formula	space group	theory	mean electron effective mass [electron masses]
Tl3Mn2PaS6	C2/m	r²SCAN	0.92